## orthorhombic Ta₅Al₆ in Cmmm, no. 65
MS-PBEl results
remark: doubtful: it includes the strain energy of another functional's geometry
formation energy: -0.2 eV/atom

## tetragonal HfAgZn in I4mm, no. 107
HSE06 results
remark: doubtful: it includes the strain energy of another functional's geometry
formation energy: 0.0 eV/atom

## monoclinic ordered Sn₀.₄Si₀.₂Ge₀.₄ in C2/m, no. 12
PBEsol results
formation energy: 0.1 eV/atom

## irarsite (IrAsS) in P213
HSE06 results
formation energy: -0.8 eV/atom